According to HSE06, a zinc antisite on the gallium site next to a zinc antisite on the gallium site in InGaZnO4 [P2/m] (Ga and Zn ordered in rows, charge 0, spin 1, about C2h symmetry, nucleus: O with 1 Ga at 1.88 Å and 3 Zn at 1.95 to 2.20 Å, 2.8 Å from the atom with the most spin, mean of 4 alike) has a ¹⁷O Fermi contact term of -1.95 MHz, an anisotropic ¹⁷O hyperfine coupling constant b (A∥ = a + 2b) of -3.00 MHz, a ¹⁷O quadrupole coupling constant of 3.81 MHz, a η_EFG of 0.69, an integrated spin magnetization in the atom's Voronoi volume of 0.030 electrons and a s-orbital spin population in the atom's PAW sphere of 0.001 electrons.
At the r2SCAN level, an O atom (neighbours Zn at 2.04 Å (which has 4 O), Zn at 2.07 Å (4 O), In at 2.15 Å (5 O), In at 2.21 Å (6 O); 2.74 Å from the defect) at an O vacancy (charge 0; the missing O was bonded to 2 In and 2 Zn; nearest metals Zn at 1.6 Å, In at 2.0 Å, Zn at 2.1 Å, In at 2.3 Å and Zn at 3.4 Å) in indium zinc oxide (amorphous, 1 In per 1 Zn) (remark: such values missed their lab check; a learned potential made the glass; it may ionize in a larger cell) shows a ¹⁷O quadrupole coupling constant (C_Q) of 2.50 MHz and a quadrupolar asymmetry of 0.81.
According to ωB97X-D3(BJ), gaseous RuO2(OH)2 (name: dihydroxodioxoruthenium) has a q_Hirshfeld(Ru) of 0.89 e, a net Hirshfeld charge on each monatomic O ligand of the central Ru of -0.29 e, a Hirshfeld charge of the least positive hydroxo (OH) ligand of -0.16 e and a max q_Hirshfeld(OH ligand) of -0.15 e.
At the HSE06 level, a lattice vacancy next to a hydrogen interstitial in diamond cubic Si (total magnetization (μB): 0 for q = +1, 1 for q = 0) (remark: such values missed their lab check) shows a reorganisation energy λ for q = +1, starting at the q = 0 equilibrium geometry of 0.15 eV, a dimensionless Huang–Rhys coupling constant S for the defect relaxing in charge state +1 from its charge 0 geometry of 7.6, an effective harmonic phonon energy of the q = +1 potential energy curve in the +1/0 configuration coordinate diagram of 19 meV, a reorganisation energy λ for q = 0, starting at the q = +1 equilibrium geometry of 0.16 eV, a dimensionless Huang–Rhys coupling constant S for the defect relaxing in charge state 0 from its charge +1 geometry of 7.7 and an effective harmonic phonon energy of the q = 0 potential energy curve in the +1/0 configuration coordinate diagram of 21 meV.
At the ωB97M-V/C-PCM//B3LYP-D4 level, the oxidation of the Si–Ge linkage in the SiGe model compound Si(GeH3)(OH)2–GeH3 with AcOOH in H2O (stepwise oxidative pathway, 1 M etchant, 3 added explicit waters) (remark: this method missed its lab check) shows a ΔGRC relative to isolated reactants (T = 25 °C) of 18.3 kJ mol⁻¹, a Gibbs energy change at 25 °C on going from the separated reactants to transition state 1 (Si-O formation accompanied by 2 H transfers) of 85.2 kJ mol⁻¹, a free energy ΔG of the reaction intermediate referenced to infinitely separated reactants (adduct, 25 °C) of 77.0 kJ mol⁻¹, a ΔG‡ of TS2 measured from the separated reactants at 25 °C (Ge–O formation with Si–Ge and O–O scission) of 84.3 kJ mol⁻¹ and a relative Gibbs energy of the post-reaction complex (25 °C, separated reactants as zero) of -450.6 kJ mol⁻¹.
According to r2SCAN+rVV10, the reaction O-[C8H11O2Si]* + MoCl5 → O-MoCl4* + [C8H11O2Si]Cl at a full inhibitor layer of trimethoxy(phenyl)silane (bound by SiPh(OMe)3 + H* → SiC8H11O2* + CH4O; 2.1 per nm²), less one molecule per cell, on amorphous SiO2 film surface with an areal OH density of 4.1/nm² (1.45 nm² periodic slab model) (remark: one patch of a glass that a learned potential made; the reference layer relaxed to a lower form; the slab has a lower form) has a length of the reacting Si–Cl bond in the transition-state structure of 2.26 Å, a length of the reacting Mo–O bond in the transition-state structure of 2.11 Å, a length of the reacting Si–O bond in the transition-state structure of 2.05 Å and a length of the reacting Mo–Cl bond in the transition-state structure of 2.49 Å.
According to HSE06 on r2SCAN geometries, an O atom (bonded to 4 In; 3.62 Å from the defect) at an O vacancy holding one H (charge -1; as H on metal; the missing O was bonded to 3 In and 1 Zn; nearest metals In at 1.7 Å, Zn at 2.1 Å, In at 2.5 Å, In at 2.6 Å and In at 3.4 Å) in amorphous In-Ga-Zn oxide (In:Ga:Zn = 5:1:3) (remark: such values missed their lab check; a learned potential made the glass; it may ionize in a larger cell; metals trap two of the electrons, and in HSE06 such forms are almost never as stable as charge +1) has a ¹⁷O quadrupole coupling constant (C_Q) of 1.21 MHz.
At the r2SCAN level, a phosphorus-on-sulfur substitution next to the sulfur vacancy in 2H-MoS2 [P6_3/mmc] (2H polytype, at the measured lattice, charge -1, atom: S with 3 Mo at 2.36 to 2.37 Å, 3.2 Å from the defect) shows a net Bader charge on S in the ground state of -0.67 e and a Δq_Bader(S) relative to the pristine bulk of -0.05 e.